DFT results

When melt-quenched amorphous Ni$_{71}$Si$_{6}$P$_{23}$ is calculated with r²SCAN (remark: a learned potential made the glass), the specific heat capacity in the harmonic approximation at 500 K is 0.473 J/(g K) and the specific heat capacity in the harmonic approximation at 600 K is 0.479 J/(g K).
When glassy Si$_{0.63}$B$_{0.21}$Mg$_{0.16}$O$_{1.219}$N$_{0.344}$ is calculated with r2SCAN+rVV10 (remark: a learned potential made the glass), the specific heat capacity in the harmonic approximation at 500 K is 1.03 J/(g K) and the specific heat capacity in the harmonic approximation at 600 K is 1.10 J/(g K).
When amorphous Al70Si30 oxynitride with 32% N is calculated with r2SCAN+rVV10 (remark: a learned potential made the glass), the specific heat capacity in the harmonic approximation at 500 K is 0.996 J/(g K) and the specific heat capacity in the harmonic approximation at 600 K is 1.06 J/(g K).
When glassy Si$_{0.95}$Sr$_{0.05}$O$_{0.818}$N$_{0.755}$ is calculated with r2SCAN+rVV10 (remark: a learned potential made the glass), the specific heat capacity in the harmonic approximation at 100 K is 0.201 J/(g K), the specific heat capacity in the harmonic approximation at 150 K is 0.343 J/(g K), the specific heat capacity in the harmonic approximation at 200 K is 0.471 J/(g K), the specific heat capacity in the harmonic approximation at 250 K is 0.582 J/(g K), the specific heat capacity in the harmonic approximation at 300 K is 0.676 J/(g K) and the specific heat capacity in the harmonic approximation at 400 K is 0.818 J/(g K).
When amorphous Si51Al49 oxynitride with 31% N is calculated with r2SCAN+rVV10 (remark: a learned potential made the glass), the specific heat capacity in the harmonic approximation at 100 K is 0.215 J/(g K), the specific heat capacity in the harmonic approximation at 150 K is 0.378 J/(g K), the specific heat capacity in the harmonic approximation at 200 K is 0.522 J/(g K), the specific heat capacity in the harmonic approximation at 250 K is 0.644 J/(g K), the specific heat capacity in the harmonic approximation at 300 K is 0.744 J/(g K) and the specific heat capacity in the harmonic approximation at 400 K is 0.891 J/(g K).
When glassy Ge$_{22}$Sb$_{20}$Te$_{33}$Se$_{25}$ is calculated with r2SCAN+rVV10 (remark: a learned potential made the glass), the specific heat capacity in the harmonic approximation at 500 K is 0.241 J/(g K) and the specific heat capacity in the harmonic approximation at 600 K is 0.242 J/(g K).
When glassy (SiO$_{2}$)$_{0.795}$(B$_{2}$O$_{3}$)$_{0.151}$(Li$_{2}$O)$_{0.054}$ is calculated with r2SCAN+rVV10 (remark: a learned potential made the glass; the cells have voids), the specific heat capacity in the harmonic approximation at 500 K is 1.05 J/(g K) and the specific heat capacity in the harmonic approximation at 600 K is 1.13 J/(g K).
We ran r2SCAN+rVV10 on glassy N$_{57.14}$Si$_{42.86}$ (remark: a learned potential made the glass) and found that its specific heat capacity in the harmonic approximation at 500 K is 0.951 J/(g K) and its specific heat capacity in the harmonic approximation at 600 K is 1.02 J/(g K).
We ran r²SCAN on amorphous Co49Fe24Zr15Si12 (remark: a learned potential made the glass) and found that its specific heat capacity in the harmonic approximation at 500 K is 0.407 J/(g K) and its specific heat capacity in the harmonic approximation at 600 K is 0.411 J/(g K).
We ran r²SCAN on amorphous Ni55Ir18P18Ta9 (remark: a learned potential made the glass) and found that its specific heat capacity in the harmonic approximation at 100 K is 0.159 J/(g K), its specific heat capacity in the harmonic approximation at 150 K is 0.208 J/(g K), its specific heat capacity in the harmonic approximation at 200 K is 0.233 J/(g K), its specific heat capacity in the harmonic approximation at 250 K is 0.248 J/(g K), its specific heat capacity in the harmonic approximation at 300 K is 0.257 J/(g K) and its specific heat capacity in the harmonic approximation at 400 K is 0.267 J/(g K).
We ran r²SCAN on melt-quenched amorphous W$_{52}$Zr$_{48}$ (remark: a learned potential made the glass) and found that its specific heat capacity in the harmonic approximation at 100 K is 0.130 J/(g K), its specific heat capacity in the harmonic approximation at 150 K is 0.154 J/(g K), its specific heat capacity in the harmonic approximation at 200 K is 0.164 J/(g K), its specific heat capacity in the harmonic approximation at 250 K is 0.169 J/(g K), its specific heat capacity in the harmonic approximation at 300 K is 0.172 J/(g K) and its specific heat capacity in the harmonic approximation at 400 K is 0.175 J/(g K).
We ran r2SCAN+rVV10 on glassy Si$_{0.54}$B$_{0.21}$Al$_{0.16}$Y$_{0.09}$O$_{0.76}$N$_{0.674}$ (remark: a learned potential made the glass) and found that its specific heat capacity in the harmonic approximation at 100 K is 0.214 J/(g K), its specific heat capacity in the harmonic approximation at 150 K is 0.358 J/(g K), its specific heat capacity in the harmonic approximation at 200 K is 0.485 J/(g K), its specific heat capacity in the harmonic approximation at 250 K is 0.594 J/(g K), its specific heat capacity in the harmonic approximation at 300 K is 0.686 J/(g K) and its specific heat capacity in the harmonic approximation at 400 K is 0.825 J/(g K).
We ran r²SCAN on amorphous Co62B22Zr16 (remark: a learned potential made the glass) and found that its specific heat capacity in the harmonic approximation at 100 K is 0.214 J/(g K), its specific heat capacity in the harmonic approximation at 150 K is 0.297 J/(g K), its specific heat capacity in the harmonic approximation at 200 K is 0.348 J/(g K), its specific heat capacity in the harmonic approximation at 250 K is 0.380 J/(g K), its specific heat capacity in the harmonic approximation at 300 K is 0.401 J/(g K) and its specific heat capacity in the harmonic approximation at 400 K is 0.426 J/(g K).
We ran r2SCAN+rVV10 on amorphous Hf oxynitride with 50% N (remark: a learned potential made the glass) and found that its specific heat capacity in the harmonic approximation at 100 K is 0.108 J/(g K), its specific heat capacity in the harmonic approximation at 150 K is 0.155 J/(g K), its specific heat capacity in the harmonic approximation at 200 K is 0.192 J/(g K), its specific heat capacity in the harmonic approximation at 250 K is 0.221 J/(g K), its specific heat capacity in the harmonic approximation at 300 K is 0.242 J/(g K) and its specific heat capacity in the harmonic approximation at 400 K is 0.270 J/(g K).
When glassy C$_{78}$H$_{22}$ (at.%, 2.063 g/cc) is calculated with r2SCAN+rVV10 (remark: a learned potential made the glass), the specific heat capacity in the harmonic approximation at 500 K is 1.44 J/(g K) and the specific heat capacity in the harmonic approximation at 600 K is 1.64 J/(g K).
We ran r2SCAN+rVV10 on glassy (La$_{2}$O$_{3}$)$_{0.587}$(TiO$_{2}$)$_{0.413}$ (remark: a learned potential made the glass) and found that its specific heat capacity in the harmonic approximation at 100 K is 0.184 J/(g K), its specific heat capacity in the harmonic approximation at 150 K is 0.262 J/(g K), its specific heat capacity in the harmonic approximation at 200 K is 0.316 J/(g K), its specific heat capacity in the harmonic approximation at 250 K is 0.354 J/(g K), its specific heat capacity in the harmonic approximation at 300 K is 0.379 J/(g K) and its specific heat capacity in the harmonic approximation at 400 K is 0.411 J/(g K).
We ran r2SCAN+rVV10 on glassy (HfO$_{2}$)$_{0.81}$(Ta$_{2}$O$_{5}$)$_{0.19}$ (remark: a learned potential made the glass) and found that its specific heat capacity in the harmonic approximation at 100 K is 0.116 J/(g K), its specific heat capacity in the harmonic approximation at 150 K is 0.172 J/(g K), its specific heat capacity in the harmonic approximation at 200 K is 0.217 J/(g K), its specific heat capacity in the harmonic approximation at 250 K is 0.250 J/(g K), its specific heat capacity in the harmonic approximation at 300 K is 0.275 J/(g K) and its specific heat capacity in the harmonic approximation at 400 K is 0.308 J/(g K).
We ran r2SCAN+rVV10 on amorphous N38H32Si30 at 2.522 g/cm³ (remark: a learned potential made the glass) and found that its specific heat capacity in the harmonic approximation at 100 K is 0.211 J/(g K), its specific heat capacity in the harmonic approximation at 150 K is 0.382 J/(g K), its specific heat capacity in the harmonic approximation at 200 K is 0.546 J/(g K), its specific heat capacity in the harmonic approximation at 250 K is 0.696 J/(g K), its specific heat capacity in the harmonic approximation at 300 K is 0.829 J/(g K) and its specific heat capacity in the harmonic approximation at 400 K is 1.04 J/(g K).
When amorphous Fe65B35 is calculated with r²SCAN (remark: a learned potential made the glass), the specific heat capacity in the harmonic approximation at 100 K is 0.221 J/(g K), the specific heat capacity in the harmonic approximation at 150 K is 0.334 J/(g K), the specific heat capacity in the harmonic approximation at 200 K is 0.410 J/(g K), the specific heat capacity in the harmonic approximation at 250 K is 0.463 J/(g K), the specific heat capacity in the harmonic approximation at 300 K is 0.500 J/(g K) and the specific heat capacity in the harmonic approximation at 400 K is 0.545 J/(g K).
We ran r2SCAN+rVV10 on glassy (HfO$_{2}$)$_{0.606}$(Ta$_{2}$O$_{5}$)$_{0.143}$(SiO$_{2}$)$_{0.251}$ (remark: a learned potential made the glass) and found that its specific heat capacity in the harmonic approximation at 500 K is 0.374 J/(g K) and its specific heat capacity in the harmonic approximation at 600 K is 0.389 J/(g K).
We ran r²SCAN on glassy Ni$_{62}$Mo$_{15}$N$_{23}$ (remark: a learned potential made the glass) and found that its specific heat capacity in the harmonic approximation at 100 K is 0.216 J/(g K), its specific heat capacity in the harmonic approximation at 150 K is 0.293 J/(g K), its specific heat capacity in the harmonic approximation at 200 K is 0.341 J/(g K), its specific heat capacity in the harmonic approximation at 250 K is 0.373 J/(g K), its specific heat capacity in the harmonic approximation at 300 K is 0.394 J/(g K) and its specific heat capacity in the harmonic approximation at 400 K is 0.420 J/(g K).
When glassy (HfO$_{2}$)$_{0.974}$(Nb$_{2}$O$_{5}$)$_{0.026}$ is calculated with r2SCAN+rVV10 (remark: a learned potential made the glass), the specific heat capacity in the harmonic approximation at 100 K is 0.116 J/(g K), the specific heat capacity in the harmonic approximation at 150 K is 0.172 J/(g K), the specific heat capacity in the harmonic approximation at 200 K is 0.217 J/(g K), the specific heat capacity in the harmonic approximation at 250 K is 0.251 J/(g K), the specific heat capacity in the harmonic approximation at 300 K is 0.276 J/(g K) and the specific heat capacity in the harmonic approximation at 400 K is 0.308 J/(g K).
When glassy (In$_{2}$O$_{3}$)$_{0.439}$(ZnO)$_{0.345}$(WO$_{3}$)$_{0.216}$ is calculated with r2SCAN+rVV10 (remark: a learned potential made the glass), the specific heat capacity in the harmonic approximation at 500 K is 0.423 J/(g K) and the specific heat capacity in the harmonic approximation at 600 K is 0.435 J/(g K).
When melt-quenched amorphous Co$_{38}$Ni$_{33}$B$_{29}$ is calculated with r²SCAN (remark: a learned potential made the glass), the specific heat capacity in the harmonic approximation at 100 K is 0.224 J/(g K), the specific heat capacity in the harmonic approximation at 150 K is 0.325 J/(g K), the specific heat capacity in the harmonic approximation at 200 K is 0.391 J/(g K), the specific heat capacity in the harmonic approximation at 250 K is 0.435 J/(g K), the specific heat capacity in the harmonic approximation at 300 K is 0.464 J/(g K) and the specific heat capacity in the harmonic approximation at 400 K is 0.499 J/(g K).